Calculated properties

AgCa5 (space group C2/m, monoclinic) | OFR2 | density of states within about 0.2 eV of the Fermi level 1.038 states/eV per atom
Nb2S(1 0 0) surface (space group C2/m, monoclinic), 6.8 Å film | hybrid DFT (HSE06) | density of states within about 0.2 eV of the Fermi level 0.437 states/eV per atom
In3Sr2 (space group Fdd2, orthorhombic) | DFT (r2SCAN) | density of states within about 0.2 eV of the Fermi level 0.497 states/eV per atom
Ag8In2Sn(1 0 0) surface (space group C2/m, monoclinic), 14.3 Å film | hybrid DFT (HSE06) (remark: doubtful) | density of states within about 0.2 eV of the Fermi level 0.294 states/eV per atom
La4ScY4 (space group I4/mmm, tetragonal) | r2SCAN+SOC | density of states within about 0.2 eV of the Fermi level 1.653 states/eV per atom
CaRh2Al2 (space group P4/mbm), (100) surface, 3.7 Å film | WC | density of states within about 0.2 eV of the Fermi level 0.667 states/eV per atom
Al5Ir4Nb(1 1 0) surface (space group P4/mmm, tetragonal), 8.4 Å film | DFT (r2SCAN) | density of states within about 0.2 eV of the Fermi level 0.404 states/eV per atom
MoPd2 (space group Cmcm, orthorhombic) | hybrid DFT (HSE06) | density of states within about 0.2 eV of the Fermi level 0.403 states/eV per atom
ordered W0.5Mo0.5Ge2(1 1 0) surface (space group P4/mmm, tetragonal), 4.7 Å film | HSEsol | density of states within about 0.2 eV of the Fermi level 0.501 states/eV per atom
Ti5Ir6Zn (space group Immm), (001) surface, 18.5 Å film | DFT (LDA) | density of states within about 0.2 eV of the Fermi level 0.800 states/eV per atom
FeMn4Ta5 (space group P4/mmm, tetragonal) | DFT (r2SCAN) (remark: doubtful) | density of states within about 0.2 eV of the Fermi level 0.354 states/eV per atom
Ge4ScZr (space group Amm2, orthorhombic) | DFT (r2SCAN) | density of states within about 0.2 eV of the Fermi level 0.281 states/eV per atom
IrRh8(0 0 1) surface (space group I4/mmm, tetragonal), 5.7 Å film | DFT (r2SCAN) | density of states within about 0.2 eV of the Fermi level 1.415 states/eV per atom
AlF6In2(0 1 0) surface (space group C2/m, monoclinic), 10.8 Å film | DFT (r2SCAN) | density of states within about 0.2 eV of the Fermi level 0.053 states/eV per atom
Ag5Cu4(10-11) surface (space group P-3m1, trigonal), 9.5 Å film | GAM | density of states within about 0.2 eV of the Fermi level 0.283 states/eV per atom
CaLa2Ni2 (space group Cmmm), (100) surface, 6.2 Å film | hybrid DFT (HSE06) | density of states within about 0.2 eV of the Fermi level 0.753 states/eV per atom